When the Ti-S complex formed by replacing two Cu atoms with one Ti and one S in cubic Cu (space group Fm-3m, no. 225) (separated by 3.35 Å, their lattice sites by 3.57 Å, 4 host atoms adjacent to both, 108-site supercell) is calculated with DFT-r2SCAN, the minimum S-Cu distance is 2.43 Å and the S off-site displacement is 0.24 Å.